## hexagonal InGaO3 [P63/mmc], +3% uniaxial strain along [0001], other dimensions held
PBEsol results
mean nearest-neighbor separation: 2.016 Å
d$_{min}$(O–first shell): 1.922 Å
distance from O to its farthest first-shell neighbor: 2.211 Å